Simulation summary

Formula & Case & Method & Remark & Result \\
\hline
single W dopant replacing a host atom 2.5 Å under the Mo(111) surface & - & rev-vdW-DF2 & - & height of W relative to the top atomic plane of the clean surface -2.46 angstrom; W displacement from the ideal lattice site 0.01 angstrom; distance from the tungsten atom to its nearest molybdenum neighbor 2.48 angstrom; Bader charge on W -0.01 e; maximum host-atom displacement 0.03 angstrom \\
W_Al defect 4.3 Å beneath the Al/Rh-terminated (110) surface of RhAl & - & rev-vdW-DF2 & - & height of W relative to the top atomic plane of the clean surface -4.25 angstrom; W displacement from the ideal lattice site 0.06 angstrom; distance from the tungsten atom to its nearest rhodium neighbor 2.54 angstrom; distance from the tungsten atom to its nearest aluminum neighbor 3.01 angstrom; Bader charge on W 0.92 e; maximum host-atom displacement 0.12 angstrom \\
one W atom replacing one Al atom 4.0 Å under the Al-terminated (110) face of Al3Ti & - & rev-vdW-DF2 & - & height of W relative to the top atomic plane of the clean surface -3.95 angstrom; W displacement from the ideal lattice site 0.02 angstrom; distance from the tungsten atom to its nearest titanium neighbor 2.71 angstrom; distance from the tungsten atom to its nearest aluminum neighbor 2.83 angstrom; Bader charge on W -1.51 e; maximum host-atom displacement 0.07 angstrom \\
W in place of one Ru atom 2.2 Å below the Ru/Si-terminated CsCl-type RuSi(110) surface & - & rev-vdW-DF2 & - & height of W relative to the top atomic plane of the clean surface -2.21 angstrom; W displacement from the ideal lattice site 0.01 angstrom; distance from the tungsten atom to its nearest silicon neighbor 2.50 angstrom; distance from the tungsten atom to its nearest ruthenium neighbor 2.95 angstrom; Bader charge on W 0.02 e; maximum host-atom displacement 0.07 angstrom \\
W in place of one Al atom in the top plane of the Al/Co-terminated CoAl(110) surface & - & rev-vdW-DF2 & - & height of W relative to the top atomic plane of the clean surface -0.10 angstrom; W displacement from the ideal lattice site 0.10 angstrom; distance from the tungsten atom to its nearest cobalt neighbor 2.43 angstrom; distance from the tungsten atom to its nearest aluminum neighbor 2.86 angstrom; Bader charge on W 0.27 e; maximum host-atom displacement 0.10 angstrom \\
W in place of one Ni atom 0.7 Å below the Si-terminated NiSi2(111) surface & - & rev-vdW-DF2 & - & height of W relative to the top atomic plane of the clean surface -0.47 angstrom; W displacement from the ideal lattice site 0.25 angstrom; distance from the tungsten atom to its nearest silicon neighbor 2.48 angstrom; Bader charge on W -0.06 e; maximum host-atom displacement 0.37 angstrom \\
one W-for-Si substitution 2.5 Å deep in tetragonal WSi2(112) with Si termination & - & rev-vdW-DF2 & - & height of W relative to the top atomic plane of the clean surface -2.38 angstrom; W displacement from the ideal lattice site 0.28 angstrom; distance from the tungsten atom to its nearest silicon neighbor 2.56 angstrom; interatomic distance between W and the closest other W 2.57 angstrom; Bader charge on W 0.28 e; maximum host-atom displacement 0.51 angstrom \\
W in place of one Si atom 3.5 Å below the Ni-terminated δ-Ni2Si(100) surface & axes b < a < c & rev-vdW-DF2 & metastable, as a structure with a displaced host atom lies lower & height of W relative to the top atomic plane of the clean surface -3.71 angstrom; W displacement from the ideal lattice site 0.20 angstrom; distance from the tungsten atom to its nearest nickel neighbor 2.42 angstrom; Bader charge on W 0.75 e; maximum host-atom displacement 0.33 angstrom \\
W in place of one Ni atom 0.5 Å below the Ni/Si-terminated NiSi(111) surface & axes b < a < c & rev-vdW-DF2 & - & height of W relative to the top atomic plane of the clean surface -0.41 angstrom; W displacement from the ideal lattice site 0.19 angstrom; distance from the tungsten atom to its nearest silicon neighbor 2.42 angstrom; distance from the tungsten atom to its nearest nickel neighbor 2.71 angstrom; Bader charge on W 0.17 e; maximum host-atom displacement 0.55 angstrom \\
substitutional W at the Mo site 2.4 Å below the Si-terminated Mo3Si(110) surface & - & rev-vdW-DF2 & - & height of W relative to the top atomic plane of the clean surface -2.37 angstrom; W displacement from the ideal lattice site 0.01 angstrom; distance from the tungsten atom to its nearest molybdenum neighbor 2.50 angstrom; distance from the tungsten atom to its nearest silicon neighbor 2.55 angstrom; Bader charge on W 0.09 e; maximum host-atom displacement 0.03 angstrom \\
one W atom replacing one Si atom 3.1 Å under the Si-terminated (111) face of TiSi2 in the C54 structure & axis convention a < b < c & rev-vdW-DF2 & the clean surface is partly reconstructed & height of W relative to the top atomic plane of the clean surface -2.98 angstrom; W displacement from the ideal lattice site 0.23 angstrom; distance from the tungsten atom to its nearest titanium neighbor 2.61 angstrom; distance from the tungsten atom to its nearest silicon neighbor 2.62 angstrom; Bader charge on W -0.25 e; maximum host-atom displacement 0.20 angstrom \\
W_Rh substitutional defect 0.8 Å beneath the Si-terminated MnP-type RhSi(011) surface & c > a > b cell setting & rev-vdW-DF2 & - & height of W relative to the top atomic plane of the clean surface -0.78 angstrom; W displacement from the ideal lattice site 0.06 angstrom; distance from the tungsten atom to its nearest silicon neighbor 2.46 angstrom; distance from the tungsten atom to its nearest rhodium neighbor 2.80 angstrom; Bader charge on W 0.30 e; maximum host-atom displacement 0.19 angstrom \\
CoSi2(110) slab with one W atom substituted at the Si site 1.9 Å below its Co/Si-terminated surface & - & rev-vdW-DF2 & - & height of W relative to the top atomic plane of the clean surface -1.80 angstrom; W displacement from the ideal lattice site 0.07 angstrom; distance from the tungsten atom to its nearest cobalt neighbor 2.31 angstrom; distance from the tungsten atom to its nearest silicon neighbor 2.69 angstrom; Bader charge on W 0.75 e; maximum host-atom displacement 0.15 angstrom \\
W in place of one Ti atom 2.2 Å below the TiN(100) surface & - & rev-vdW-DF2 & - & height of W relative to the top atomic plane of the clean surface -2.14 angstrom; W displacement from the ideal lattice site 0.06 angstrom; distance from the tungsten atom to its nearest nitrogen neighbor 2.14 angstrom; Bader charge on W 1.50 e; maximum host-atom displacement 0.10 angstrom \\